First-principles data

crystal  space group  method  work function [eV]
Ga3Cu2Y (010) surface  C2/m, no. 12  r2SCAN+rVV10  4.24